DFT results

[DFT (PBEsol)] YOs (space group P63/mmc): Debye temperature (elastic) = 257.9 K
[HSE06 hybrid DFT] SrAuSb (space group P-6m2): Debye temperature (elastic) = 201.0 K
[DFT (PBEsol)] Cs2HgGeSe4 (space group I-42m): Debye temperature (elastic) = 131.7 K
[DFT (PBEsol)] BaTiN2 (space group I-42d): Debye temperature (elastic) = 331.6 K
[DFT (PBEsol)] AlScZr2 (space group P4mm): Debye temperature (elastic) = 325.4 K
[DFT (PBEsol)] Cd4MgTe5 (space group R3m): Debye temperature (elastic) = 163.4 K
[DFT (PBEsol)] NaCdP (space group P63/mmc): Debye temperature (elastic) = 258.3 K
[DFT (PBEsol)] Rb2AuH (space group R-3m): Debye temperature (elastic) = 113.5 K
[DFT (PBEsol)] Au7Cu (space group Fmmm): Debye temperature (elastic) = 152.2 K
[HISS] AgHfPO5 (space group C2/c): Debye temperature (elastic) = 383.1 K
[DFT (PBEsol)] HfIr2Zn (space group P4/mmm): Debye temperature (elastic) = 310.2 K
[DFT (PBEsol)] aluminium orthovanadate (space group C2/m): Debye temperature (elastic) = 716.5 K
[DFT (PBEsol)] SrLaPt2Ge6 (space group Amm2): Debye temperature (elastic) = 268.3 K
[DFT (PBEsol)] Ti2Pd2GeSi (space group R3m): Debye temperature (elastic) = 383.8 K
[DFT (PBEsol)] CaLaAuZn (space group F-43m): Debye temperature (elastic) = 208.6 K
[MACE-MPA-0 (machine-learned potential)] Ga3AlAs3Sb (space group Amm2): Debye temperature (elastic) = 277.0 K
[DFT (PBEsol)] ZrTiRu (space group I4mm): Debye temperature (elastic) = 386.7 K
[DFT (PBEsol)] Li2Ta2SeS3 (space group P3m1): Debye temperature (elastic) = 383.1 K
[GAM] In3AlAs2Sb2 (space group Pmm2): Debye temperature (elastic) = 228.7 K
[HSE06 hybrid DFT] Zn5STe4 (space group I-4): Debye temperature (elastic) = 243.7 K
[MACE-MPA-0 (machine-learned potential)] Ta4Ge3P (space group C2): Debye temperature (elastic) = 333.4 K
[DFT (PBEsol)] Ni5Al3 (space group Cmmm): Debye temperature (elastic) = 515.2 K
[DFT (PBEsol)] Sc3InGaN5 (space group Imm2): Debye temperature (elastic) = 664.8 K
[PET-OMat-S (machine-learned potential)] B5N3PAs (space group Imm2): Debye temperature (elastic) = 1036 K
[DFT (PBEsol)] LuZrN2 (space group R-3m): Debye temperature (elastic) = 589.8 K
[DFT (PBEsol)] BaSrPdAg (space group F-43m): Debye temperature (elastic) = 167.1 K
[r2SCAN meta-GGA] TaRhPt2 (space group P4/mmm): Debye temperature (elastic) = 366.4 K
[MACE-MPA-0 (machine-learned potential)] scandium oxysulphide (space group Immm): Debye temperature (elastic) = 503.0 K
[DFT (PBEsol)] SrAg2SiSTe3 (space group Cm): Debye temperature (elastic) = 141.8 K
[DFT (PBEsol)] ZrLiSi (space group P-6m2): Debye temperature (elastic) = 542.8 K
[DFT (PBEsol)] Mg2GeO4 (space group P-3m1): Debye temperature (elastic) = 590.7 K
[HSE06 hybrid DFT] CaAuAs (space group P-6m2): Debye temperature (elastic) = 221.4 K